When a two-dimensional crystal of Ge3Bi3Sb2AsSe12 is calculated with HSE06 (remark: doubtful: it includes the strain energy of another functional's geometry), the ΔE_mix vs. isostructural 2D GeBiSbSe4 and 2D GeBiAsSe4 is -6.181 meV per atom.